Calculated properties

Task: estimate the rev-vdW-DF2 result for an ordered monolayer of the carboxylic acid C13H23F3O2 (R-COOH → RCOO* + ½ H2, R = 12,12,12-trifluorododecyl) on clean Ir(111) single-crystal surface (remark: this kind of calculation missed its lab check).
Answer: most stable coverage by energy per molecule (among 3.14, 3.93 and 4.49) 4.49 molecules/nm²